Simulation summary

| Compound | Symmetry | Theory | Remark | Result | experiment |
|---|---|---|---|---|---|
| Tb4Fe29Si5 | C2/m | r2SCAN | 4f moments left out | maximum on-site magnetic moment 2.77 μB; magnetic polarization J 1.57 T; spin polarization ratio at the Fermi energy (absolute value) 48 %; energy advantage of parallel spin alignment over the best alternative arrangement 39 meV per magnetic atom | - |
| Li2FeSiO4 | Pmn21 | r2SCANh | - | maximum on-site magnetic moment 3.31 μB; magnetic polarization J 0.00 T; energy advantage of parallel spin alignment over the best alternative arrangement -6 meV per magnetic atom | - |
| Ti2VO5 | C2/c | r2SCAN | - | maximum on-site magnetic moment 1.84 μB; magnetic polarization J 0.00 T; energy advantage of parallel spin alignment over the best alternative arrangement -3 meV per magnetic atom | - |
| La2InO | Cmcm | r2SCAN | the magnetic order is undecided | maximum on-site magnetic moment 0.04 μB; magnetic polarization J 0.04 T; spin polarization ratio at the Fermi energy (absolute value) 23 % | - |
| CeIr2P2 | P4/nmm | r2SCAN | - | maximum on-site magnetic moment 0.69 μB; magnetic polarization J 0.00 T; spin polarization ratio at the Fermi energy (absolute value) 0.00 %; energy advantage of parallel spin alignment over the best alternative arrangement -27 meV per magnetic atom | - |
| LuWO4 | P2/c | HSE06 | - | maximum on-site magnetic moment 0.37 μB; magnetic polarization J 0.00 T; energy advantage of parallel spin alignment over the best alternative arrangement -7 meV per magnetic atom | - |
| MnCu8 | I4/mmm | r2SCAN | - | maximum on-site magnetic moment 3.91 μB; magnetic polarization J 0.00 T; spin polarization ratio at the Fermi energy (absolute value) 0.00 %; energy advantage of parallel spin alignment over the best alternative arrangement -28 meV per magnetic atom | - |
| NaGdCu6O8 | Pm-3 | r2SCAN+U | - | maximum on-site magnetic moment 6.87 μB; magnetic polarization J 0.00 T; energy advantage of parallel spin alignment over the best alternative arrangement -63 meV per magnetic atom | - |
| Heusler-type trimanganese silicide | - | r2SCAN | - | maximum on-site magnetic moment 3.09 μB; magnetic polarization J 0.26 T; spin polarization ratio at the Fermi energy (absolute value) 100 %; energy advantage of parallel spin alignment over the best alternative arrangement -123 meV per magnetic atom | ordered moment = 0.19 μB (D0_3, for Mn, 4.2 K, B/D sites) |
| Na2MnGeO4 | Pc | r2SCAN | - | maximum on-site magnetic moment 3.97 μB; magnetic polarization J 0.00 T; energy advantage of parallel spin alignment over the best alternative arrangement -2 meV per magnetic atom | - |
| Co7Ir | P-6m2 | r2SCAN | - | maximum on-site magnetic moment 1.98 μB; magnetic polarization J 1.71 T; spin polarization ratio at the Fermi energy (absolute value) 62 %; energy advantage of parallel spin alignment over the best alternative arrangement 123 meV per magnetic atom | - |
| Ti3CBi | Pm-3m | OFR2 | - | maximum on-site magnetic moment 0.46 μB; magnetic polarization J 0.00 T; spin polarization ratio at the Fermi energy (absolute value) 0.00 % | - |
| Ho2CoC | P2_1/m | r2SCAN | 4f moments left out | maximum on-site magnetic moment 1.50 μB; magnetic polarization J 0.00 T; spin polarization ratio at the Fermi energy (absolute value) 0.00 %; energy advantage of parallel spin alignment over the best alternative arrangement -7 meV per magnetic atom | - |
| Cr2VTe4 | C2/m | r2SCAN+rVV10 | - | maximum on-site magnetic moment 3.31 μB; magnetic polarization J 0.61 T; spin polarization ratio at the Fermi energy (absolute value) 98 %; energy advantage of parallel spin alignment over the best alternative arrangement 12 meV per magnetic atom | - |
| Ni2Ru | Immm | OFR2 | the magnetic order is undecided | maximum on-site magnetic moment 0.37 μB; magnetic polarization J 0.32 T; spin polarization ratio at the Fermi energy (absolute value) 23 %; energy advantage of parallel spin alignment over the best alternative arrangement 3 meV per magnetic atom | - |
| V2OF5 | P1 | r2SCAN | - | maximum on-site magnetic moment 1.33 μB; magnetic polarization J 0.35 T; energy advantage of parallel spin alignment over the best alternative arrangement 7 meV per magnetic atom | - |
| Ta6Co7 | R-3m | r2SCAN+rVV10 | - | maximum on-site magnetic moment 1.66 μB; magnetic polarization J 0.00 T; spin polarization ratio at the Fermi energy (absolute value) 0.00 %; energy advantage of parallel spin alignment over the best alternative arrangement -34 meV per magnetic atom | - |
| Cr4SnS8 | F-43m | r2SCAN | - | maximum on-site magnetic moment 2.67 μB; magnetic polarization J 0.00 T; energy advantage of parallel spin alignment over the best alternative arrangement -6 meV per magnetic atom | - |
| Fe3Co7 | C2/m | r2SCAN | - | maximum on-site magnetic moment 3.01 μB; magnetic polarization J 2.29 T; spin polarization ratio at the Fermi energy (absolute value) 62 %; energy advantage of parallel spin alignment over the best alternative arrangement 139 meV per magnetic atom | Fe3Co7 (Im-3m): saturation magnetisation = 1.933 T (298 K) |
| Hf5TaFe6 | Cmmm | r2SCAN | - | maximum on-site magnetic moment 1.20 μB; magnetic polarization J 0.00 T; spin polarization ratio at the Fermi energy (absolute value) 0.00 %; energy advantage of parallel spin alignment over the best alternative arrangement -39 meV per magnetic atom | - |
| FeCo3Ge | R3m | r2SCAN | - | maximum on-site magnetic moment 2.92 μB; magnetic polarization J 1.56 T; spin polarization ratio at the Fermi energy (absolute value) 40 %; energy advantage of parallel spin alignment over the best alternative arrangement 115 meV per magnetic atom | - |
| Fe2NiB | Pnma | r2SCAN | - | maximum on-site magnetic moment 2.51 μB; magnetic polarization J 1.55 T; spin polarization ratio at the Fermi energy (absolute value) 36 %; energy advantage of parallel spin alignment over the best alternative arrangement 109 meV per magnetic atom | - |
| PbCo2(HPO3)3 | R3m | r2SCAN+U | - | maximum on-site magnetic moment 2.64 μB; magnetic polarization J 0.00 T; energy advantage of parallel spin alignment over the best alternative arrangement -3 meV per magnetic atom | - |
| MgRuO4 | P2/c | r2SCAN | - | maximum on-site magnetic moment 0.83 μB; magnetic polarization J 0.00 T; energy advantage of parallel spin alignment over the best alternative arrangement -53 meV per magnetic atom | - |